DFT results

Task: estimate the DFT (r2SCAN) result for LiTlHgF6 (space group P-31c).
Answer: EFG tensor eigenvalue Vzz for Li -0.032 ×10²¹ V/m², Li-site field-gradient asymmetry parameter 0.00, magnitude of e²qQ/h at the Li site 0.030 MHz, highest pure quadrupole resonance frequency of lithium 0.015 MHz, EFG tensor eigenvalue Vzz for Tl 13.5 ×10²¹ V/m² and Tl-site field-gradient asymmetry parameter 0.00

Q: What does r2SCAN+rVV10 give for Se3 Sn1 Ti1 (space group P2_1/m)?
A: The calculated band gap with SOC is 0.00 eV.